compound	space group	case	functional	Ziman resistivity ρ_e-ph at T = 77 K (r²SCAN plus SOC correction, if any) [μΩ-cm]
cubic Y3Te4	Pm-3m	spin-orbit: if heavy	the Boltzmann equation for a metal (r2SCAN, scaled by Ziman's formula, with PBEsol's spin-orbit correction)	6.00
Zr4WGe3	P-31m	spin-orbit: if heavy	the Boltzmann equation for a metal (r2SCAN, scaled by Ziman's formula, with PBEsol's spin-orbit correction)	24.41
hexagonal Hf5CuSn3	P63/mcm	spin-orbit: if heavy	the Boltzmann equation for a metal (r2SCAN, scaled by Ziman's formula, with PBEsol's spin-orbit correction)	35.83
tetragonal Cu2ZnGaTe4	I-42m	spin-orbit: if heavy	the Boltzmann equation for a metal (r2SCAN, scaled by Ziman's formula, with PBEsol's spin-orbit correction)	7.29
orthorhombic Lu2ScO3	Pmmn	spin-orbit: if heavy	the Boltzmann equation for a metal (r2SCAN, scaled by Ziman's formula, with PBEsol's spin-orbit correction)	5.58
hexagonal Hf2BeB3	P-6m2	spin-orbit: if heavy	the Boltzmann equation for a metal (r2SCAN, scaled by Ziman's formula, with PBEsol's spin-orbit correction)	0.71
rhombohedral LuScSb2	R-3m	spin-orbit: if heavy	the Boltzmann equation for a metal (r2SCAN, scaled by Ziman's formula, with PBEsol's spin-orbit correction)	3.14
hexagonal Hf3AlB8	P6/mmm	spin-orbit: if heavy	the Boltzmann equation for a metal (r2SCAN, scaled by Ziman's formula, with PBEsol's spin-orbit correction)	0.88
tetragonal CaZrSb	P4/nmm	spin-orbit: if heavy	the Boltzmann equation for a metal (r2SCAN, scaled by Ziman's formula, with PBEsol's spin-orbit correction)	4.35
211 MAX phase Ta2AlC	-	spin-orbit: if heavy	the Boltzmann equation for a metal (r2SCAN, scaled by Ziman's formula, with PBEsol's spin-orbit correction)	2.11
hexagonal Hf2B2N	P63/mmc	spin-orbit: if heavy	the Boltzmann equation for a metal (r2SCAN, scaled by Ziman's formula, with PBEsol's spin-orbit correction)	2.87
trigonal Ge2Te3	P-31m	-	the Boltzmann equation for a metal (r2SCAN, scaled by Ziman's formula, with PBEsol's spin-orbit correction)	24.70
orthorhombic Sc5As4Te	Immm	-	the Boltzmann equation for a metal (r2SCAN, scaled by Ziman's formula, with PBEsol's spin-orbit correction)	2.35
orthorhombic Hf2BeSi	Amm2	spin-orbit: if heavy	the Boltzmann equation for a metal (r2SCAN, scaled by Ziman's formula, with PBEsol's spin-orbit correction)	3.86
cubic ScZr3Os4	Im-3m	spin-orbit: if heavy	the Boltzmann equation for a metal (r2SCAN, scaled by Ziman's formula, with PBEsol's spin-orbit correction)	0.47
tetragonal Hf2ZnSi2As2	P-4m2	spin-orbit: if heavy	the Boltzmann equation for a metal (r2SCAN, scaled by Ziman's formula, with PBEsol's spin-orbit correction)	2.34
orthorhombic Sc2SbTe	Pmma	spin-orbit: if heavy	the Boltzmann equation for a metal (r2SCAN, scaled by Ziman's formula, with PBEsol's spin-orbit correction)	3.25
ScZrSb2	Pmma	spin-orbit: if heavy	the Boltzmann equation for a metal (r2SCAN, scaled by Ziman's formula, with PBEsol's spin-orbit correction)	4.56
rhombohedral Th4C3N	R-3m	spin-orbit: if heavy	the Boltzmann equation for a metal (r2SCAN, scaled by Ziman's formula, with PBEsol's spin-orbit correction)	5.66
hexagonal Zr2TaB6	P6/mmm	spin-orbit: if heavy	the Boltzmann equation for a metal (r2SCAN, scaled by Ziman's formula, with PBEsol's spin-orbit correction)	0.50
Cu4TeS3	I-42m	spin-orbit: if heavy	the Boltzmann equation for a metal (r2SCAN, scaled by Ziman's formula, with PBEsol's spin-orbit correction)	7.97
cubic Lu3HfN4	Pm-3m	spin-orbit: if heavy	the Boltzmann equation for a metal (r2SCAN, scaled by Ziman's formula, with PBEsol's spin-orbit correction)	1.85
rhombohedral PtTe	R-3m	spin-orbit: if heavy	the Boltzmann equation for a metal (r2SCAN, scaled by Ziman's formula, with PBEsol's spin-orbit correction)	3.16
tetragonal PdAgAu2	P4/mmm	spin-orbit: if heavy	the Boltzmann equation for a metal (r2SCAN, scaled by Ziman's formula, with PBEsol's spin-orbit correction)	0.56